DFT results

compound & space group & system & functional & remark & result & experiment \\
\hline
orthorhombic SnGeSe2 & Pmn2_1 & under uniaxial strain of -0.5% in the [100] direction & r²SCAN+rVV10 & - & hole effective mass (harmonic mean over directions) 0.279 m₀; strain energy 0.113 meV atom⁻¹; uniaxial normal stress (compression negative) -0.274 GPa & - \\
tetragonal CaPdIn6 & P4/mmm & - & PET-OMAD-S (machine-learned potential) & - & GH 14.94 GPa; Young's modulus (Voigt–Reuss–Hill average) 40.99 GPa; C11 71.07 GPa; C12 38.46 GPa; C13 46.51 GPa; C33 76.37 GPa & - \\
orthorhombic S & C222_1 & - & rev-vdW-DF2 & - & a 5.154 angstrom; length of lattice vector b 8.173 angstrom; unit-cell edge length c 4.575 angstrom; density 2.210 g/cm³; avg. NN distance rNN 1.970 angstrom & S (S8 molecular solid, Fddd): density 2.07 g/cm³ (298 K) \\
GeSi2 & P-3m1 & -2.4% biaxial strain in the (0001) plane & HSE & - & strain component in the direction normal to (0001) 0.805 % & - \\
monoclinic Ni2BiSbAs2 & P2_1 & - & optPBE-vdW & - & electronic density of states near the Fermi level (within about 0.4 eV) 0.484 states/eV per atom & - \\
RhSn2 & Cmce & +1% uniaxial strain along [100] & PBEsol+DMFT & - & long-time d-shell moment in the paramagnet (maximum over sites) 0.030 μB; largest instantaneous d-shell magnetic moment 1.130 μB; quasiparticle mass enhancement 1/Z 1.041 & - \\
hexagonal TiNi7 & P-6m2 & - & vdW-DF2 & - & net magnetic moment μ 0.14 Bohr magnetons per atom & - \\
Ag2CuAl & P4/mmm & on the lattice of Ni2CuAl & LDA & - & electronic density of states near the Fermi level (within about 0.2 eV) 0.244 states/eV per atom; mean Fermi speed 11.81 10⁵ m/s & - \\
rhombohedral NaRuO3 & R-3c & - & GGA-PBEsol & not the ground state & net magnetic moment μ 0.13 Bohr magnetons per atom & - \\
trigonal MgCd3S3Te & P3m1 & - & LDA & doubtful: it includes the strain energy of another functional's geometry & formation enthalpy -0.75 eV atom⁻¹ & - \\
monoclinic CoRu5Sn6 & C2/m & - & r²SCAN+rVV10 & - & electronic density of states near the Fermi level (within about 0.4 eV) 0.636 states/eV per atom; spin polarization near EF -32.92 %; maximum local spin moment 1.903 μB & - \\
Ba2Ru2O7 & Fd-3m & - & LDA & doubtful: it includes the strain energy of another functional's geometry & formation enthalpy -1.94 eV atom⁻¹ & - \\
monoclinic Fe2CoPt3 & P2/m & - & EAM (force field) & - & K0 220 GPa & - \\
orthorhombic YLuO3 & Pnma & +1.5% biaxial strain parallel to (100) & r²SCAN & - & longest center-to-vertex distance in the Lu coordination polyhedron 2.301 angstrom; strain component in the direction normal to (100) -0.965 % & - \\
tetragonal CrCoPt6 & P4mm & - & GGA-PBEsol & - & net magnetic moment μ 0.00 Bohr magnetons per atom & - \\
CeFe2In3 & P6/mmm & - & LDA & doubtful & net magnetic moment μ 0.00 Bohr magnetons per atom & - \\
cubic YZnAl4 & F-43m & - & HSE & - & electronic density of states near the Fermi level (within about 0.2 eV) 0.637 states/eV per atom & - \\
monoclinic CoPtNi4 & C2/m & - & GGA-PBEsol & - & average of the 12 shortest interatomic distances from the Co site 2.497 angstrom & - \\
Pb2As2S3Po2 & P-3m1 & - & LDA & - & volume per atom 25.3 Å³ per atom & - \\
monoclinic HfZr2NiSi4 & Pm & - & r²SCAN & - & electronic density of states near the Fermi level (within about 0.2 eV) 0.511 states/eV per atom & - \\
trigonal MgHf2Ni4Al & P-3m1 & - & MACE-MPA-0 (machine-learned potential) & - & C44 60.31 GPa; polycrystalline Poisson's ratio ν (Hill average) 0.305; longitudinal wave speed cL in a polycrystal 5.099 km s⁻¹; polycrystalline shear wave velocity 2.700 km s⁻¹; ΘD (elastic) 365.1 K & - \\
Sr2ZnN2O8 & C2/m & - & GGA-PBEsol & - & volume per atom 12.9 Å³ per atom & - \\
orthorhombic HfCoGe & Pnma & -2.4% biaxial strain parallel to (001) & r²SCAN & doubtful & strain energy 15.85 meV atom⁻¹ & - \\
Ag2Al2STe3 & P1 & P1 order with 42% unlike pairs & AM05 & - & hole effective mass (harmonic mean over directions) 0.336 m₀ & - \\